Computed values

Mg3Si4O10(OH)2 in P-1 by r2SCAN+rVV10 => field gradient Vzz (H) 4.52 ×10²¹ V/m², field gradient's asymmetry (H) 0.00, quadrupole coupling size (H) 0.312 MHz, highest NQR line (H) 0.234 MHz
GeSb2Se4 in R3m by r2SCAN+rVV10 => field gradient Vzz (Ge) -2.68 ×10²¹ V/m², field gradient's asymmetry (Ge) 0.00, quadrupole coupling size (Ge) 12.7 MHz, highest NQR line (Ge) 2.11 MHz
C18H16MnN5O4 in P-1 by r2SCAN+rVV10 => field gradient Vzz (Mn) -2.18 ×10²¹ V/m², field gradient's asymmetry (Mn) 0.93, quadrupole coupling size (Mn) 17.4 MHz, highest NQR line (Mn) 4.66 MHz
SrNiRuO6 in C2 by r2SCAN+U => field gradient Vzz (Sr) -5.35 ×10²¹ V/m², field gradient's asymmetry (Sr) 0.35, quadrupole coupling size (Sr) 39.4 MHz, highest NQR line (Sr) 6.51 MHz, field gradient Vzz (Ni) -2.39 ×10²¹ V/m², field gradient's asymmetry (Ni) 0.47